Calculated properties

Within LAK on r²SCAN geometries, Zn2SnO4 (P4122), with 12.5% of Zn replaced by Ce (3.1 × 10^21 cm^-3) (neutral dopant in a periodic supercell, site coordinated by 4 O, undoped r2SCAN lattice parameters, without SOC) (remark: not checked against measurements) is found to have a mean energy of the third-lowest majority-spin Ce f level in the conduction band (above the valence band edge) of 5.28 eV, a bottom of the third-lowest majority-spin Ce f level in the conduction band (above the valence band edge) of 4.47 eV, a top of the third-lowest majority-spin Ce f level in the conduction band (above the valence band edge) of 6.28 eV, a filling of the third-lowest majority-spin Ce f level in the conduction band of 0.0 % and a share on Ce of the third-lowest majority-spin Ce f level in the conduction band of 84 %.